Calculated properties

[r2SCAN+rVV10] NiPSe3 [R3], +0.75% biaxial strain in the (0001) plane: electron effective mass = 1.34 mₑ
[PET-MAD-S 1.6 (machine-learned potential)] tetragonal B1 Cd2 La1 Ru2 [P4/mmm, tetragonal], (001) in-plane biaxial strain of +3%: strain energy E_s = 21.20 meV per atom, mean in-plane stress (negative in compression) = 5.957 GPa
[rigid-ion Morse (force field)] Ba3SrZr2O8 [Amm2], -1.5% uniaxial strain along [001]: strain energy E_s = 2.201 meV per atom, uniaxial stress σ (positive in tension) = -2.858 GPa
[MS2] tetragonal C3 Nb1 Ta1 Ti1 [I4mm, tetragonal], +1.6% (001) biaxial strain, out-of-plane dimension fixed: computed VBM–CBM gap = 0.00 eV
[DFT (PBEsol)] cubic niobium (Nb) [Im3̄m, cubic]: a = 3.266 Å, mass per unit volume = 8.857 g/cc, nearest-neighbor distance averaged over all atoms = 2.828 Å; vs observed: a = 3.301 Å (cubic), density 8.57 g/cm³ (cubic, 298 K)
[DFT (PBE)] monoclinic ordered SnGe₀.₅Si₁.₅N₄ [Pm, monoclinic]: computed E_g^dir = 2.054 eV
[PET-OMat-S (machine-learned potential)] hexagonal Ge1 Mg1 Ni4 [P6̄m2, hexagonal]: lowest q = 0 optical phonon frequency ν_opt (minus sign if imaginary) = -83.76 1/cm
[DFT (LDA)] Te2MoO9 [P4/mmm] (remark: doubtful): formation enthalpy = -1.45 eV/atom
[DFT (PBEsol)] S4 Sn1 V1, two-dimensional crystal: electron work function = 5.94 eV
[SevenNet-0 (machine-learned potential)] MnFePd3Ni3 [P-4m2], +1% uniaxial strain along [110]: strain energy E_s = 0.544 meV per atom, uniaxial stress σ (positive in tension) = 1.310 GPa
[GFN1-xTB (tight binding)] WS2, sheet, -0.5% uniaxial strain along a shortest lattice vector (remark: without LO-TO splitting): highest phonon wavenumber at q = 0 (without LO–TO splitting) = 451 1/cm
[TPSS] Y3InN4 [Cmmm]: computed E_g^dir = 0.838 eV
[DFT (PBE)] hexagonal Pt2 Si3 [P6₃/mmc, hexagonal], +2.4% (0001) biaxial strain, out-of-plane dimension fixed: lowest q = 0 optical phonon frequency ν_opt (minus sign if imaginary) = -33.22 1/cm
[DFT (PBEsol)] monoclinic ordered Ta₀.₅Nb₀.₅MoIr₂Si₂ [Pm, monoclinic], (001) in-plane biaxial strain of -2.4%: distance from niobium to the furthest atom in its first coordination sphere = 3.304 Å, strain perpendicular to the (001) plane = 2.076 %
[MS2] cubic ordered Cd₀.₅Zn₀.₅Al₂O₄ [F4̄3m, cubic]: electron effective mass = 0.32 mₑ
[WC] Se1 Te1 W1, two-dimensional crystal: EA = 3.52 eV
[AM05] orthorhombic Ba1 O6 Pb1 Zr2 [Amm2, orthorhombic], (001) in-plane biaxial strain of +1.5%: electron effective mass = 0.80 mₑ
[DFT (PBEsol)] CrFeB8 [P2/m], +1.2% biaxial strain in the (001) plane: strain energy E_s = 3.650 meV per atom, mean in-plane stress (negative in compression) = 7.162 GPa
[PET-OMAD-S (machine-learned potential)] Ba2GaTaO6 [P4/mmm]: bulk modulus B_0 = 153 GPa
[DFT (PBE)] monoclinic Al1 N3 Sc2 [C2/m, monoclinic]: formation enthalpy = -1.57 eV/atom
[DFT (PBE)] cubic barium zirconate: lowest q = 0 optical phonon frequency ν_opt (minus sign if imaginary) = 99.01 1/cm, direction-averaged optical dielectric constant = 4.877; vs observed: electronic permittivity 4
[GFN1-xTB (tight binding)] tetragonal C1 Si14 Sn1 [P4̄2m, tetragonal]: Voigt–Reuss–Hill shear modulus = 46.81 GPa, aggregate Young's modulus Y (VRH) = 120.5 GPa, single-crystal elastic constant C11 = 140.2 GPa, single-crystal elastic constant C12 = 70.91 GPa, single-crystal elastic constant C13 = 72.23 GPa, single-crystal elastic constant C33 = 136.9 GPa
[PBE+D3(BJ)] hexagonal ordered InSe₀.₅S₀.₅ [P6̄m2, hexagonal]: computed VBM–CBM gap = 0.45 eV
[DFT (r2SCAN)] spinel tin nitride [Fd3̄m, cubic]: lowest q = 0 optical phonon frequency ν_opt (minus sign if imaginary) = 106.2 1/cm
[DFT (PBE)] trigonal Be1 Cd1 Hg1 Te3 [P3m1, trigonal]: electron effective mass = 0.05 mₑ
[REBO (force field)] molybdenum disulphide (MoS₂), two-dimensional crystal, -1.2% equibiaxial in-plane strain (remark: without LO-TO splitting): highest phonon wavenumber at q = 0 (without LO–TO splitting) = 505 1/cm
[PBEsol+D3(BJ)] cubic perovskite cesium magnesium fluoride: direction-averaged optical dielectric constant = 2.502, mean long-wavelength refractive index = 1.582, Δn (n_e − n_o) = 0.000
[HSE06@PBE] monoclinic O8 S1 Si3 [C2, monoclinic]: computed VBM–CBM gap = 5.95 eV
[DFT (LDA)] RbGaCuAs2 [P-4m2]: mass per unit volume = 4.912 g/cc, nearest-neighbor distance averaged over all atoms = 2.630 Å, a = 3.856 Å, lattice parameter c = 8.378 Å, average As-site bond length (4 nearest neighbors) = 2.469 Å
[DFT (PBE)] orthorhombic Hf1 O6 Si2 [C222, orthorhombic], at p = 8 GPa: average volume per atom = 15.9 A^3/atom
[DFT (LDA)] trigonal S4 Ti1 V1 [P3̄m1, trigonal], -2.4% (0001) biaxial strain, out-of-plane dimension fixed: magnetization M = 0.03 μB/atom
[GW (G0W0 from PBE)] RbOH [P21/m]: computed E_g^dir = 5.876 eV